Simulation summary

When a Ga atom (bonded to 4 O at 1.84 to 1.86 Å) in non-crystalline InGaZnO$_{4}$ (defect-free, melt-quenched sample 3) is calculated with r2SCAN (remark: such values missed their lab check; a learned potential made the glass; the sign means little, as η is near 1), the ⁷¹Ga quadrupolar coupling constant C_Q is 11.0 MHz and the asymmetry parameter η of the electric field gradient tensor is 0.95.

When an anatase TiO$_{2}$ supercell of 8 formula units with 2 Ti replaced by Al and 2 H added interstitially (stress-free P21 structure, lowest-energy arrangement identified, parent anatase axes, a ≤ b) is calculated with PBEsol (remark: the same calculation in PBEsol on the r2SCAN+rVV10 structure missed its lab check), the aa component of the electronic dielectric tensor is 5.98, the clamped-ion permittivity along the b axis is 5.98 and the electronic (ion-clamped) permittivity along c is 5.01.

When the gas-phase reaction HfI4 → HfI3 + I is calculated with a collision-limit estimate on r²SCAN-D4//PBE0-D3(BJ) with Lindemann falloff (remark: not checked against measurements), the upper bound on the rate constant as log10(k/s⁻¹), 300 °C, 100 Pa N$_{2}$ is -15.2.

We ran TASK on V_O near the a-HfO$_{2}$/a-InGaZnO$_{4}$ interface (0.7 Å from interface 1 in a-InGaZnO$_{4}$, coordinated by 1 Hf, 1 In and 1 Zn) (remark: one site in one model; a metastable level in HSE06; the glass itself may hold the carrier; a nearby site is lower; a lower state of another sort isn't counted; the same calculation in HSE06 missed its lab check) and found that its (+1/0) charge transition level above the a-InGaZnO$_{4}$ VBM is 1.54 eV.

When an O vacancy defect in A-La$_{2}$O$_{3}$ (charge -1, spin 1/2, on the O site with 6 La at a mean 2.73 Å, about C3v symmetry, nucleus: La with 6 O at 2.34 to 2.73 Å, 6.13 Å from the atom with the most spin, mean of 3 alike) is calculated with r²SCAN on HSE06 geometries (remark: hardly checked against measurements for such a metal; this charge is never the stable one; the defect's images may have set the spin's place; the orbital term is left out, and may be large; the isotropic part lacks core polarization), the ¹³⁹La isotropic hyperfine coupling constant is -7.67 MHz and the anisotropic ¹³⁹La hyperfine coupling constant b (A∥ = a + 2b) is -0.72 MHz.

When an isolated pair of neutral Co and Nb atoms (lowest electronic state found, head-on collision, by centre-of-mass energy) is calculated with scalar-relativistic Hartree-Fock (remark: not checked against measurements), the r$_{min}$(E = 3000 eV) is 0.4176 Å.

We ran PBEsol on wurtzite-structure GaN with 33.3% of its cation sites occupied by Y ((0001) film, ε$_{xx}$ = ε$_{yy}$ = -3%, single SQS cell (Ga$_{32}$Y$_{16}$N$_{48}$)) (remark: not checked against measurements) and found that its piezoelectrically stiffened longitudinal sound velocity along the c axis is 6.69 km/s.

When the gas-phase dissociative ionization e⁻ + MoCl2(NMe2) → MoCl(NMe2) + Cl⁺ + 2 e⁻ is calculated with r²SCAN-D4//ωB97X-D3(BJ) (remark: not checked against measurements), the thermochemical threshold at 0 K is 17.37 eV.

We ran PBEsol on the band of the bend of SiH bonded to B and two Si (mixed with the rock of BH2 bonded to two Si; the higher in wavenumber of 2 such; one mode per cell) at the reacting site after the step BH3(g) + H* → BH2* + H2(g) (at a surface Si atom) on H-covered Si(001)-2×1 (2.4 nm² cell) (remark: not checked against measurements; the product may have lower forms) and found that its absolute IR intensity A per cell (E-field perpendicular to the surface) is 0.1 km/mol.

When Ti replacing B in cubic BAs (uncharged, 1 unpaired e⁻, titanium relaxed to a quasi-interstitial position beside the vacated site, 1E20 defects/cc) is calculated with r²SCAN + T-matrix and Boltzmann transport (remark: this method missed its lab check; leaves out scattering by the defect's spin or reorientation; rough, as its electronic state depends on the k-points), the k$_{L}$ (T = 300 K, boundary scattering length 20 nm) is 13.2 W/(m K), the k$_{L}$ (T = 300 K, boundary scattering length 100 nm) is 24.1 W/(m K) and the k$_{L}$ (T = 300 K, boundary scattering length 1000 nm) is 35.7 W/(m K).

We ran r²SCAN+rVV10//rev-vdW-DF2 on the reaction TiBr4(g) + 11/6 (CH3)2NNH2(g) → TiN(s) + 11/6 CH3NCH2(g) + 1/6 N2(g) + 4 HBr(g) + 1/2 NH3(g) (remark: this method missed its lab check, putting depositions too far uphill) and found that its ΔE$_{elec}$ of reaction is 1.95 eV, its Δ$_{r}$G at 200 °C, p$_{i}$ = 1 bar for every gas is -1.13 eV, its Δ$_{r}$G at 300 °C, p$_{i}$ = 1 bar for every gas is -1.64 eV and its Δ$_{r}$G at 400 °C, p$_{i}$ = 1 bar for every gas is -2.15 eV.

When the gas-phase dissociative electron attachment e⁻ + Al(NMe2)3 → Al(NMe2)2 + NMe2⁻ is calculated with r²SCAN-D4//ωB97X-D3(BJ) (remark: not checked against measurements), the thermochemical threshold at 0 K is 3.23 eV.

We ran r²SCAN-D4//ωB97X-D3(BJ) on the gas-phase dissociative ionization e⁻ + i-C3F7I → i-C3F7⁺ + I + 2 e⁻ (parent molecule: heptafluoro-2-iodopropane) and found that its thermochemical threshold at 0 K is 12.01 eV.

When S at the Rh Σ11 (113) symmetric tilt GB with [1$\bar{1}$0] tilt axis (fcc) (1 solute atom per 0.84 nm²) is calculated with RPBE (remark: the same calculation in r2SCAN missed its lab check), the ΔE$_{seg}$ for the most stable segregation site, bulk Rh substitutional reference (negative = attractive) is -0.64 eV.

When CsCl-type IrAl(110) + 4.0 Cl/nm² (random deposition, annealed) (averaged over 2 configurations, surface cell area 101 Å²) is calculated with LAK + Boltzmann transport (remark: the same calculation in r2SCAN missed its lab check on pure metals; a wider cell would probably scatter more), the complement of the specularity parameter, 1 - p (0 for specular scattering) is 0.424, the Δρ·d per surface, thick-film limit, averaged over current directions is 20.72 μΩ cm nm, the resistivity increase due to surface scattering times film thickness, per surface, for thick films carrying current along [001] is 10.65 μΩ cm nm and the resistivity increase due to surface scattering times film thickness, per surface, for thick films carrying current along [1$\bar{1}$0] is 31.12 μΩ cm nm.

We ran RPBE//rev-vdW-DF2 on the reaction of adsorbed TiCl$_{4}$ with adsorbed H to form adsorbed TiCl$_{3}$ and HCl on the Si-terminated (210) surface of TiSi (lattice constants b < c < a) (remark: this method puts whole depositions too far uphill) and found that its reaction energy at infinite separation of the adsorbed species is 0.85 eV.

We ran r²SCAN on r²SCAN+rVV10 geometries on intact adsorbed SiH2Cl2 on uncovered (111) face of aluminum (adsorbed at a surface density of 0.91 × 10¹⁴ per cm²) (remark: partly dissociated, with a bond stretched by over 18%; at best metastable, as a reacted form is lower) and found that its work function with the adsorbate present is 4.48 eV.

When the band of the Si-O stretch of OH bonded to Si (mixed with the motion of the slab's own bonds; the lower in wavenumber of 2 such; one mode per cell) at the reacting site before the step O-H* + O-SiMe2(NMe2)* → (O)2SiMe2* + HNMe2 (earlier: SiMe2(NMe2)2 binds at O-H and loses NMe2 as HNMe2) on amorphous SiO$_{2}$ surface model (OH coverage = 4.1 nm⁻²) (supercell cross-section 1.5 nm²) is calculated with rev-vdW-DF2 (remark: one small patch, and a learned potential made the glass), the mean internuclear distance r of the bonds taking part in the stretch is 1.643 Å.

When the H–vacancy complex ($\mathrm{H_{i}}$–$\mathrm{v_{O}}$) in tetragonal HfSiO$_{4}$ [#141] (most stable geometry for each charge state) is calculated with DD-r²SCAN (remark: a doubtful electronic state; not checked against measurements), the (2-/3-) charge transition level above the VBM is 7.46 eV, the pressure dependence of the (-2/-3) level above E$_{V}$, d(E$_{T}$ − E$_{V}$)/dP is 18 meV/GPa and the linear pressure coefficient of E$_{CBM}$ − ε(-2/-3) is 6 meV/GPa.

When gaseous Mg(OH)(OMe) (name: hydroxo(methoxo)magnesium) is calculated with ωB97X-D3(BJ), the distance between the central Mg atom and a coordinating O atom is 1.765 Å and the angle between two Mg–O bonds is 178 degrees.

We ran LDA on PBEsol geometries on randomly placed Al atoms on Y sites in cubic Al$_{2}$Y [#227] (defect-to-lattice-site ratio 5.9:100, corresponding to 18% of the yttrium positions) and found that its N(E$_{F}$) is 0.58 states/(eV atom).

When CH$_{2}$CHCHCO adsorbed on the Ir(211) surface is calculated with rev-vdW-DF2 (remark: this method missed its lab check on binding energies), the ΔG$_{ads}$ (harmonic approximation, 200 °C, 10 Pa) is -2.12 eV, the ΔG$_{ads}$ (harmonic approximation, 300 °C, 10 Pa) is -1.83 eV and the ΔG$_{ads}$ (harmonic approximation, 400 °C, 10 Pa) is -1.54 eV.

We ran optB88-vdW//rev-vdW-DF2 on the Ru(CO)$_{5}$/N$_{2}$O process for Ru, Ru(CO)$_{5}$(g) + 5 N$_{2}$O(g) → Ru(s) + 5 CO$_{2}$(g) + 5 N$_{2}$(g) (remark: this method missed its lab check, putting depositions too far uphill) and found that its ΔE$_{elec}$ of reaction is -14.21 eV, its Δ$_{r}$G at 200 °C, p$_{i}$ = 1 bar for every gas is -16.71 eV, its Δ$_{r}$G at 300 °C, p$_{i}$ = 1 bar for every gas is -17.19 eV and its Δ$_{r}$G at 400 °C, p$_{i}$ = 1 bar for every gas is -17.68 eV.

We ran HSE06 on C on O's site with added H near the interface of amorphous SiO2 on amorphous InGaZnO4 (model 2) (1.7 Å into the amorphous SiO2 from interface 1) (remark: one site in one model; the passivant doesn't stay bonded at the defect; its depth differs with its charge) and found that its spin-only total magnetic moment of the supercell, charge state +2 is 1 Bohr magnetons and its highest Hirshfeld atomic spin density, on C, q = +2 is 0.60 Bohr magnetons.